DFT results

According to HSE06, the Ba-Hg-Ga-Al compound BaHgGa₂Al [I-4m2] (lattice fixed to that of BaZnGa₂Al) has a density of states N(E) averaged over approximately EF ± 0.2 eV of 0.230 states/eV per atom.